1. a-Al2O3 with a surface OH coverage of 7.2 per nm², trimethylindium adsorbed on a full inhibitor layer of (dimethylamino)trimethylsilane (bound by SiMe3(NMe2) + H* → SiC3H9* + C2H7N; 2.7 per nm²), less one molecule per cell,, lateral cell area 1.11 nm², under 10 Pa of gas: transition-state theory on rev-vdW-DF2//r²SCAN+rVV10 (remark: not checked against measurements; one patch of a glass that a learned potential made; the slab has a lower form; with estimated vibrations) common logarithm of the fraction of sites occupied by the intact molecule at equilibrium at 250 °C, disregarding reactions -5.5
2. Mo(110) + (2×1)-O(3-fold hollow) at θ = 1/2, reaction [C6H5N]H* + Hf(NMe2)4 → [C6H5N]Hf(NMe2)3* + HNMe2 (Hf(NMe2)4 = tetrakis(dimethylamido)hafnium) at a full inhibitor layer of aniline (bound by aniline → C6H6N* + ½ H2; 3.9 per nm²), less one molecule per cell,, 1.82 nm² supercell: rev-vdW-DF2//r²SCAN+rVV10 (remark: not checked against measurements) ΔE, separated reactants → adsorbed products 0.96 eV, reaction energy including product desorption, relative to the separated reactants 1.12 eV
3. a-HfO2 with a surface OH coverage of 6.7 per nm², HfCl4 adsorbed on a full inhibitor layer of CF3C2H4SH (bound by CF3C2H4SH + OH* → C3H4SF3* + H2O; 3.3 per nm²), 1.19 nm² supercell: r²SCAN+rVV10 (remark: one patch of a glass that a learned potential made) closest Cl···Hf contact, Cl of the molecule to Hf of the surface 2.83 angstrom, closest Hf···S contact, Hf of the molecule to S of an inhibitor 2.78 angstrom, z(Hf, precursor) − z(top heavy atom, undisturbed layer) -2.7 angstrom, total Bader charge of the adsorbed molecule -0.11 e
4. bare (111) face of copper, reaction Ru(tmm)(CO)3 → Ru(tmm)(CO)2* + CO* (Ru(tmm)(CO)3 = tricarbonyl(trimethylenemethane)ruthenium) at a full inhibitor layer of diethyl sulfide (bound by Et2S → C4H9S* + ½ H2; 2.7 per nm²), less one molecule per cell,, lateral cell area 1.48 nm², under 10 Pa of gas: transition-state theory on r²SCAN+rVV10 (remark: not checked against measurements; the inhibitors move aside, over an unknown barrier; with estimated vibrations) log10 of the back-reaction rate constant in s⁻¹ at 250 °C 7.0
5. bare W(110), reaction HfI4 → HfI3* + I* at a full inhibitor layer of aniline (bound by aniline → C6H6N* + ½ H2; 2.7 per nm²), 1.48 nm² cell: r²SCAN+rVV10 transition-state Hf–I distance (reacting atoms) 3.18 angstrom, transition-state Hf–W distance (reacting atoms) 4.59 angstrom, transition-state I–W distance (reacting atoms) 3.89 angstrom
6. bare (0001) face of ruthenium, reaction Cu(hfac)2 → C10HCuF12O4* + H* (by C-H scission; Cu(hfac)2 = bis(hexafluoroacetylacetonato)copper) at a full inhibitor layer of (dimethylamino)trimethylsilane (bound by SiMe3(NMe2) → SiC5H14N* + ½ H2; 1.9 per nm²), 1.57 nm² supercell: r²SCAN+rVV10 (remark: not checked against measurements; the inhibitors move aside, over an unknown barrier) ΔE, separated reactants → adsorbed products -1.13 eV
7. a-Ta2O5 with a surface OH coverage of 4.7 per nm², reaction Ru(PhEt)(Et-chd) → RuC8H12* + C8H10* (and then C8H10 leaves to the gas; Ru(PhEt)(Et-chd) = (1-ethyl-1,4-cyclohexadiene)(ethylbenzene)ruthenium), 1.27 nm² supercell: rev-vdW-DF2//r²SCAN+rVV10 (remark: r2SCAN+rVV10 missed its lab check on barriers; a lower path may exist; crowded by its periodic images; one patch of a glass that a learned potential made; the saddle may be that of another motion; the slab has a lower form) activation barrier relative to the adsorbed state 1.71 eV, energy of the transition state with respect to the separated reactants 0.46 eV
8. Si(100)-(2×1), with one H on each dimer atom, carrying the product of Si-H* + MoCp2H2 → Si-MoH2(C5H5)* + CpH, reaction MoH2(C5H5)* + H2 → MoH3* + CpH, 1.18 nm² supercell: HSE06-D3(BJ)//r²SCAN+rVV10 (remark: not checked against measurements; a barrierless path may exist; a higher saddle may lie on the way; the precursor's own reaction is doubtful; the saddle covers only part of the step) activation barrier relative to the adsorbed state 1.46 eV, energy of the transition state with respect to the separated reactants 1.40 eV
9. bare TiC(100), reaction Ru(tmm)(CO)3 → Ru(tmm)(CO)2* + CO* (Ru(tmm)(CO)3 = tricarbonyl(trimethylenemethane)ruthenium) at a full inhibitor layer of butanethiol (bound by BuSH → C4H9S* + H*; 2.5 per nm²), 1.21 nm² cell, gas at 10 Pa: transition-state theory on optB88-vdW//r²SCAN+rVV10 (remark: not checked against measurements; an unconfirmed saddle; the product can fall back, so it assumes a further step that takes 1 s; with estimated vibrations) log10 of the net turnover frequency in s⁻¹ at 150 °C, neglecting competing reactions -8.6, log10 of the net turnover frequency in s⁻¹ at 250 °C, neglecting competing reactions -9.9, log10 of the net turnover frequency in s⁻¹ at 350 °C, neglecting competing reactions -10.7
10. clean TiN(100), reaction Ru(tmm)(CO)3 → Ru(tmm)(CO)2* + CO* (Ru(tmm)(CO)3 = tricarbonyl(trimethylenemethane)ruthenium) at a full inhibitor layer of butylsilane (bound by SiH3(nBu) → SiC4H11* + ½ H2; 5.6 per nm²), less one molecule per cell,, lateral cell area 1.78 nm², under 10 Pa of gas: transition-state theory on optB88-vdW//r²SCAN+rVV10 (remark: not checked against measurements; a by-product's leaving isn't counted; an unconfirmed saddle; the product can fall back, so it assumes a further step that takes 1 s; with estimated vibrations) log10 of the net turnover frequency in s⁻¹ at 150 °C, neglecting competing reactions -27.2, log10 of the net turnover frequency in s⁻¹ at 250 °C, neglecting competing reactions -24.6, log10 of the net turnover frequency in s⁻¹ at 350 °C, neglecting competing reactions -22.8
11. amorphous SiO2 with 4.1 OH per nm², tricarbonyl(trimethylenemethane)ruthenium adsorbed on a full inhibitor layer of phenol (bound by phenol + OH* → C6H5O* + H2O; 4.1 per nm²), 1.45 nm² cell: ωB97M-V//r²SCAN+rVV10 (remark: not checked against measurements; one patch of a glass that a learned potential made; the slab has a lower form) adsorption energy of the intact molecule, negative when bound -0.64 eV
12. Cl/NH-terminated β-Si3N4(0001) (6.0 Cl nm⁻², 6.0 NH nm⁻²), reaction Cl* + Hf(NEtMe)4 → NEtMe* + HfCl(NEtMe)3 (Hf(NEtMe)4 = tetrakis(ethylmethylamido)hafnium), 1.50 nm² supercell: HSE06-D3(BJ)//r²SCAN+rVV10 (remark: not checked against measurements) ΔE, separated reactants → adsorbed products -1.61 eV, reaction energy including product desorption, relative to the separated reactants -0.85 eV, ΔE_des (gaseous product) 0.75 eV
13. a-TiO2 with a surface OH coverage of 4.1 per nm², reaction Mo(C6H6)2 → Mo(C6H6)* + C6H6, 1.46 nm² supercell: HSE06-D3(BJ)//r²SCAN+rVV10 (remark: r2SCAN+rVV10 missed its lab check on barriers; a lower path may exist; a spin crossing wasn't calculated; an electron probably moves on adsorption; one patch of a glass that a learned potential made; the adsorbed molecule is an ion; the saddle covers only part of the step; the saddle may be that of another motion) activation barrier relative to the adsorbed state 0.87 eV
14. a-WO3 surface (4.1 OH nm⁻²) representing the native oxide of tungsten, HfCl4 adsorbed on a full inhibitor layer of butylphosphonic acid (bound by BuPO3H2 + OH* → PC4H10O3* + H2O; 1.4 per nm²), less one molecule per cell,, 1.46 nm² supercell: HSE06-D3(BJ)//r²SCAN+rVV10 (remark: not checked against measurements; one patch of a glass that a learned potential made) adsorption energy of the intact molecule, negative when bound -1.27 eV
15. hydroxylated monoclinic ZrO2(-111), with 4.5 bridging OH per nm², reaction Ru(C6H6)(chd) → Ru(C6H6)* + chd (Ru(C6H6)(chd) = (benzene)(1,3-cyclohexadiene)ruthenium), 1.33 nm² cell: rev-vdW-DF2//r²SCAN+rVV10 (remark: not checked against measurements) ΔE, separated reactants → adsorbed products 0.74 eV, reaction energy including product desorption, relative to the separated reactants 1.26 eV, ΔE_r for non-interacting reactants going to non-interacting products, with the surface annealed 1.10 eV, ΔE_des (gaseous product) 0.53 eV
16. wurtzite CoO(0001) with 5.7 bridging OH per nm² (a model of native cobalt oxide), reaction [C4H9O3P]H* + MoO2Cl2 → [C4H9O3P]MoOCl2(OH)* at a full inhibitor layer of butylphosphonic acid (bound by BuPO3H2 → PC4H10O3* + H*; 2.8 per nm²), 1.40 nm² supercell: r²SCAN+rVV10 (remark: not checked against measurements; a chelated product may be lower; its electronic state is in doubt) ΔE, separated reactants → adsorbed products -1.12 eV
17. bare (111) face of platinum, reaction HfCl4 → HfCl3* + Cl* at a full inhibitor layer of pyridine (bound by pyridine → C5H4N* + ½ H2; 4.2 per nm²), less one molecule per cell,, 1.67 nm² supercell: r²SCAN+rVV10 (remark: the inhibitors move aside, over an unknown barrier) atoms-in-molecules (AIM) charge of the reacting Pt atom at the transition state 0.03 e, atoms-in-molecules (AIM) charge of the reacting Hf atom at the transition state 2.28 e, atoms-in-molecules (AIM) charge of the reacting Cl atom at the transition state -0.46 e
18. bare Co(0001), H2 adsorbed on a full inhibitor layer of 3-hexyne (bound by hexyne → C6H9* + ½ H2; 3.4 per nm²), 1.47 nm² cell: rev-vdW-DF2//r²SCAN+rVV10 (remark: r2SCAN+rVV10 missed its lab check on layers' densities and losses) adsorption energy of the intact molecule, negative when bound -0.06 eV
19. bare TiSi2 (C54) (001), tetrakis(dimethylamido)hafnium adsorbed on a full inhibitor layer of acetic acid (bound by AcOH → C2H3O2* + H*; 3.2 per nm²), less one molecule per cell,, 1.57 nm² supercell: optB88-vdW//r²SCAN+rVV10 (remark: not checked against measurements; the slab has a lower form) adsorption energy of the intact molecule, negative when bound -2.25 eV
20. amorphous MoO3 with an OH density of 4.1 nm⁻², as a model of native Mo oxide, reaction MoCl5 → MoCl4* + Cl* at a full inhibitor layer of acetic acid (bound by AcOH + OH* → C2H3O2* + H2O; 4.1 per nm²), 1.46 nm² supercell: HSE06-D3(BJ)//r²SCAN+rVV10 (remark: not checked against measurements; a product has no bond to the surface, and might desorb; a structure isn't fully relaxed; its electronic state is in doubt; may be too low, as electrons probably enter the slab's coarsely sampled conduction band; one patch of a glass that a learned potential made; the reference layer relaxed to a lower form) ΔE, separated reactants → adsorbed products -1.37 eV
21. native-oxide model for ruthenium consisting of a disordered RuO2 layer on Ru(0001) with 3.8 OH per square nanometre, reaction MoCl5 → MoCl4* + Cl* at a full inhibitor layer of acetylacetone (enol) (bound by Hacac + OH* → C5H7O2* + H2O; 2.5 per nm²), lateral cell area 1.57 nm², under 10 Pa of gas: transition-state theory on rev-vdW-DF2//r²SCAN+rVV10 (remark: not checked against measurements; its electronic state is in doubt; one patch of a glass that a learned potential made; the product can fall back, so it assumes a further step that takes 1 s; with estimated vibrations) log10 of the net turnover frequency in s⁻¹ at 250 °C, neglecting competing reactions 2.8, log10 of the net turnover frequency in s⁻¹ at 400 °C, neglecting competing reactions -0.9, log10 of the net turnover frequency in s⁻¹ at 550 °C, neglecting competing reactions -3.4
22. 4H-SiC(0001) slab with every top-layer silicon atom terminated by one hydrogen atom, reaction Si-H* + Hf(NEtMe)4 → Si-NEtMe* + HfH(NEtMe)3 (Hf(NEtMe)4 = tetrakis(ethylmethylamido)hafnium), 1.56 nm² supercell: r²SCAN+rVV10 (remark: on the hexagonally stacked one of this polytype's two terraces) length of the new Si-N bond in the product 1.74 angstrom
23. bare CoSi2(111), ending in a Si-Co-Si trilayer, reaction [C6H6N]* + Ru(tmm)(CO)3 → [C6H6N]Ru(tmm)(CO)2* + CO (Ru(tmm)(CO)3 = tricarbonyl(trimethylenemethane)ruthenium) at a full inhibitor layer of aniline (bound by aniline → C6H6N* + H*; 3.6 per nm²), less one molecule per cell,, 1.10 nm² cell, gas at 10 Pa: transition-state theory on optB88-vdW//r²SCAN+rVV10 (remark: not checked against measurements; with estimated vibrations) E_A (Arrhenius) for volatile product desorption at 250 °C 1.43 eV, log10 of the rate coefficient for desorption of the gaseous product in s⁻¹ at 250 °C 2.6